a shorted capacitor of polar (Pca21) ZrO2 (111) between Ru(0001) electrodes, 6 cation planes thick, hcp Ru strained to fit the film, abrupt single-domain model, polarization counted from cubic fluorite, with 1 O removed for each outermost cation at its top interface, polarized toward the top interface
functional: r²SCAN+rVV10
remark: not checked against measurements
normal component of the zero-field polarization for the geometry of the film's central layers, measured from centrosymmetric cubic fluorite: 26.7 μC cm⁻²
electric displacement field (D) at the film midplane: 25.6 μC cm⁻²
perpendicular strain ε⊥ at the centre of the film, measured from bulk with the same in-plane lattice: 0.3 %
mean bulk cation–anion polar displacement along the out-of-plane direction: 0.17 angstrom

a shorted capacitor of polar (Pca21) ZrO2 (001) between Ti-ended TiN(111) electrodes, 8 cation planes thick, rock-salt TiN strained to fit the film, abrupt single-domain model, polarization counted from cubic fluorite, with 1/2 H added for each outermost cation at its top interface, polarized toward the top interface
functional: r²SCAN+rVV10
remark: not checked against measurements
normal component of the zero-field polarization for the geometry of the film's central layers, measured from centrosymmetric cubic fluorite: 50.7 μC cm⁻²
electric displacement field (D) at the film midplane: 50.0 μC cm⁻²
perpendicular strain ε⊥ at the centre of the film, measured from bulk with the same in-plane lattice: 0.2 %
mean bulk cation–anion polar displacement along the out-of-plane direction: 0.29 angstrom